{"formula": "amorphous SiO2 with 4.1 Si-CH3 groups/nm²", "case": "C atom (in C11H20O2; bonded to H and 2 C) of reacted 2,2,6,6-tetramethyl-3,5-heptanedione (enol) (turned into C12H23O2 (with CH3 from the slab, on Si)), surface concentration Γ = 0.34 nm⁻²", "xc": "PBEsol ΔSCF on r2SCAN+rVV10 geometries", "remark": "its lab check passed, but had no case like this; one small patch, and a learned potential made the glass; other products may be lower", "core-level C 1s binding energy (from the vacuum level of the adsorbate-free surface, calibrated to one measured line) [eV]": 288.54}